DFT results

MnPd2Ni (P4/mmm)
functional: LDA
remark: not the ground state
Poisson's ratio (Hill average): 0.346
longitudinal speed of sound in a polycrystal: 4.877 km/s
transverse speed of sound in a polycrystal: 2.365 km/s
elastic Debye temperature: 337.6 K

CSe2 (P42/mnm)
functional: rVV10
remark: doubtful: two programs disagree under rVV10
Poisson's ratio (Hill average): 0.377

ordered AlSe₀.₅S₀.₅ (P2₁/m)
functional: r2SCAN+D3(BJ)
remark: doubtful
Poisson's ratio (Hill average): 0.250

MgAu2Al (Fm-3m)
functional: PBEsol
Poisson's ratio (Hill average): 0.379
longitudinal speed of sound in a polycrystal: 3.745 km/s
transverse speed of sound in a polycrystal: 1.654 km/s
elastic Debye temperature: 218.0 K

V6RhPd (Pm-3)
functional: HSE06
Poisson's ratio (Hill average): 0.296
longitudinal speed of sound in a polycrystal: 6.896 km/s
transverse speed of sound in a polycrystal: 3.710 km/s
elastic Debye temperature: 520.5 K

VPt₃ (P6₃/mmc)
functional: PBEsol
Poisson's ratio (Hill average): 0.355
longitudinal speed of sound in a polycrystal: 4.643 km/s
transverse speed of sound in a polycrystal: 2.201 km/s
elastic Debye temperature: 302.9 K

LiVPtHg (F4̄3m), lattice fixed to that of LiVPtZn
functional: PBEsol
Poisson's ratio (Hill average): 0.411

MoZn6 (Fm-3m)
functional: r²SCAN
Poisson's ratio (Hill average): 0.294
longitudinal speed of sound in a polycrystal: 4.887 km/s
transverse speed of sound in a polycrystal: 2.639 km/s
elastic Debye temperature: 349.4 K

rock salt ScSb (Fm3̄m)
functional: HSE06
Poisson's ratio (Hill average): 0.253
longitudinal speed of sound in a polycrystal: 4.854 km/s
transverse speed of sound in a polycrystal: 2.793 km/s
elastic Debye temperature: 314.8 K

KOsO3 (Pm-3m)
functional: PBEsol
Poisson's ratio (Hill average): 0.278
longitudinal speed of sound in a polycrystal: 6.805 km/s
transverse speed of sound in a polycrystal: 3.773 km/s
elastic Debye temperature: 552.8 K

L12 HfPt₃
functional: PBEsol
Poisson's ratio (Hill average): 0.292
longitudinal speed of sound in a polycrystal: 4.631 km/s
transverse speed of sound in a polycrystal: 2.511 km/s
elastic Debye temperature: 332.8 K

TiBi (P2₁3), lattice fixed to that of ZrBi
functional: HSE12
Poisson's ratio (Hill average): 0.408
longitudinal speed of sound in a polycrystal: 2.662 km/s
transverse speed of sound in a polycrystal: 1.051 km/s
elastic Debye temperature: 122.8 K